Computed values

Q: What does optB88-vdW give for Ru2Pd2SbAs (space group P-4m2)?
A: The cell volume per atom is 18.0 A^3/atom.

Q: What does DFT (r2SCAN) give for Ti4IrAu (space group P4/mmm)?
A: The cell volume per atom is 16.2 A^3/atom.

Q: What does DFT (r2SCAN) give for O-site Se (Se_O) in MgHOF (space group Pnma) (1 out of 8)?
A: The energy of substitution is 5.32 eV.

Task: estimate the DFT-PBEsol result for S-site Te (Te_S) (site 1 of 2) in Sc8P3S4O (space group R-3m) (1 out of 8).
Answer: energy of substitution 1.59 eV

Q: What does hybrid DFT (HSE06) give for ordered Cd0.6Zn0.4S0.4Te0.6 (space group R3m)?
A: The unit cell dimension a is 4.322 Å, the c-axis lattice parameter is 53.35 Å, the ρ is 5.280 g/cm^3, the mean nearest-neighbour distance is 2.581 Å and the closest atom–atom distance is 2.330 Å.

Task: estimate the DFT-PBEsol result for Au-site Ga (Ga_Au) (site 2 of 4) in Au4AgCu2Sn5 (space group P3m1) (1 out of 12).
Answer: energy of substitution 0.45 eV

Q: What does PET-OMat-S (machine-learned potential) give for SrLa3Zn2 (101) (space group P4/mmm) (14.5 Å thick)?
A: The surface energy is 0.60 J m⁻².

Task: estimate the PET-OMat-S (machine-learned potential) result for a neutral Ge vacancy in La6SiGe2Se3 (space group C2/m) (36-atom cell, from the pure elements).
Answer: ΔEf 1.61 eV

Q: What does DFT-PBEsol give for Ru-site Mn (Mn_Ru) in SrRu2SiP (space group I4mm) (1 out of 10)?
A: The density of states within about 0.4 eV of the Fermi energy is 0.494 states/eV per atom, the electron spin polarization in an energy window around EF is -10.51 %, the net spin magnetization integrated over the cell is 1.397 μB and the maximum atom-resolved spin moment is 1.419 μB.

Task: estimate the rVV10 result for P substituting for O in MoOCl3 (space group C2) (1 in 6) (remark: doubtful: the result may have an error that comes from the set-up or the analysis).
Answer: maximum atom-resolved spin moment 0.472 μB

Q: What does MACE-MPA-0 (machine-learned potential) give for P-site N (N_P) (next to 2 Ga and 2 In) in ordered In0.5Ga0.5P0.5As0.5 (space group Pmm2) (1 out of 8)?
A: The energy of substitution is 1.21 eV.

Q: What does hybrid DFT (HSE06) give for a neutral missing N atom (v_N) (next to 6 Hf) in Hf6TiC5N2 (space group Cm) (42-site supercell, all Δμ = 0 relative to the elemental phases) (remark: doubtful: it includes the strain energy of another functional's geometry)?
A: The ΔEf is 3.32 eV.

Q: What does hybrid DFT (HSE06) give for PdAu2Sn4 (space group C2/m) (remark: doubtful: it includes the strain energy of another functional's geometry)?
A: The E_form is -0.27 eV atom⁻¹.

Task: estimate the DFT (LDA) result for In-site Ga (Ga_In) (site 5 of 6) in ordered In0.75Al0.25P0.625Sb0.375 (space group Pm) (1 out of 12).
Answer: calculated energy gap between occupied and unoccupied states 0.000 eV

Task: estimate the HSEsol result for a (100)-oriented slab of MnCo4Ni4 (approximately 11 Å thick, indexed in the ordered unit cell, with Pt on the outermost Ni sites).
Answer: E_vac − EF 4.63 eV

Q: What does DFT (r2SCAN) give for Ca2BiSbO6 (space group R-3)?
A: The polycrystalline shear modulus in the Voigt-Reuss-Hill approximation is 62.46 GPa, the Hill-averaged Young's modulus is 161.7 GPa, the elastic constant C11 is 246.1 GPa and the elastic constant C12 is 112.3 GPa.